Task: estimate the MACE-MPA-0 (machine-learned potential) result for Ir3Fe3Pd (Cmcm).
Answer: shear modulus (Hill average) 97.81 GPa, Young's modulus (Hill average) 252.5 GPa, Poisson's ratio (Hill average) 0.291, longitudinal speed of sound in a polycrystal 4.764 km/s, transverse speed of sound in a polycrystal 2.587 km/s and elastic Debye temperature 358.2 K